Simulation summary

Within r²SCAN, HfNb4S8 in P63/mmc is found to have a cohesive energy Ec including the spin-orbit interaction of 5.68 eV/atom.
YTiIr2 in Fm-3m was studied in r²SCAN, where its cohesive energy Ec including the spin-orbit interaction equals 6.04 eV/atom.
Within r²SCAN, Al2Fe2IrRhZr2 in P-4m2 is found to have a cohesive energy Ec including the spin-orbit interaction of 5.53 eV/atom.
IrLiSiTi in F-43m was studied in r²SCAN, where its cohesive energy Ec including the spin-orbit interaction equals 5.23 eV/atom.
Within r²SCAN, CuMgO4Pt in Imma is found to have a cohesive energy Ec including the spin-orbit interaction of 4.50 eV/atom.
Within r²SCAN, FLaO4W in C2/m is found to have a cohesive energy Ec including the spin-orbit interaction of 6.52 eV/atom.